Computed values

HSE06+SOC gives AlAs/InGaP (In fraction 0.75), (001) orientation, at the in-plane lattice constant of GaAs a conduction band offset (In<sub>0.75</sub>Ga<sub>0.25</sub>P relative to AlAs) of -0.199 eV, a valence band offset (AlAs relative to In<sub>0.75</sub>Ga<sub>0.25</sub>P) of -0.157 eV, a theoretical E<sub>g</sub>(AlAs) of 1.971 eV and a theoretical E<sub>g</sub>(In<sub>0.75</sub>Ga<sub>0.25</sub>P) of 1.615 eV.
r2SCAN+rVV10 gives cubic HfW<sub>2</sub>(100)/orthorhombic Cd<sub>2</sub>GeAs<sub>4</sub>(001) (remark: this method failed a lab check: work of separation) a work of interfacial separation of 3.37 J/m2.